Computed values

Q: What does r2SCAN give for Te on O's site in monoclinic HfO2 [P21/c] (on the O site with 4 Hf neighbours at a mean 2.20 Å, net spin 0 μB at charge +4 and 1 μB at charge +3) (remark: it has rearranged away from the named sites; one charge is never the lowest (negative U); an unsure charge correction; from an extrapolated curve; such barriers missed their lab check, and real ones can be far lower)?
A: The classical e⁻ capture barrier (CCD curve crossing, q_initial = +4) is 0.34 eV.

Task: estimate the r2SCAN result for a vacancy of Si in HfSiO4 [I41/amd] (net spin 2 μB at charge 0 and 1 μB at charge -1) (remark: the same atoms are lower as another defect; from an extrapolated curve; such barriers missed their lab check, and real ones can be far lower).
Answer: classical e⁻ capture barrier (CCD curve crossing, q_initial = 0) 1.45 eV and classical hole-capture energy barrier from the crossing of the configuration-coordinate curves, initial charge -1 0.10 eV

Q: What does HSE06 give for the point defect Oᵢ in bixbyite In₂O₃ [Ia3̄, no. 206] (net spin 0 μB at charge +2 and 1 μB at charge +1, in a metastable form at charge +2) (remark: one vibration describes it poorly; the host also self-traps holes; such barriers missed their lab check, and real ones can be far lower)?
A: The classical hole-capture energy barrier from the crossing of the configuration-coordinate curves, initial charge +1 is 0.84 eV.

Task: estimate the HISS result for As on O's site in α-quartz SiO2 [P3221] (net spin 1 μB at charge +2 and 0 μB at charge +1, in a metastable form at charge +1) (remark: it has rearranged away from the named sites; a lower state was found; such barriers missed their lab check, and real ones can be far lower).
Answer: classical hole-capture energy barrier from the crossing of the configuration-coordinate curves, initial charge +1 2.27 eV and Marcus-theory energy barrier to hole capture, initial charge +1 2.01 eV

Task: estimate the r2SCAN result for the point defect Bᵢ in 4H-CSi [P6₃mc, no. 186] (net spin 1 μB at charge +2 and 0 μB at charge +1) (remark: such barriers missed their lab check, and real ones can be far lower).
Answer: classical hole-capture energy barrier from the crossing of the configuration-coordinate curves, initial charge +1 0.11 eV and Marcus-theory energy barrier to hole capture, initial charge +1 0.15 eV

Task: estimate the r2SCAN result for K on Ga's site in wurtzite GaN [P63mc] (net spin 2 μB at charge 0 and 1 μB at charge -1) (remark: the spin is unsure; from an extrapolated curve; such barriers missed their lab check, and real ones can be far lower).
Answer: classical hole-capture energy barrier from the crossing of the configuration-coordinate curves, initial charge -1 0.19 eV

Q: What does HSE06 give for the point defect Ir(Si) in beta-N₄Si₃ (net spin 1 μB at charge 0 and 2 μB at charge -1) (remark: the spin is unsure; from an extrapolated curve; such barriers missed their lab check, and real ones can be far lower)?
A: The classical hole-capture energy barrier from the crossing of the configuration-coordinate curves, initial charge -1 is 1.34 eV.

Q: What does DD-r²SCAN give for Pd on Si's site in zinc-blende SiGe [F-43m] (an ordered alloy, net spin 1 μB at charge +1 and 0 μB at charge 0) (remark: the same atoms are lower as another defect; the spin is unsure; from an extrapolated curve; such barriers missed their lab check, and real ones can be far lower)?
A: The classical hole-capture energy barrier from the crossing of the configuration-coordinate curves, initial charge 0 is 0.05 eV.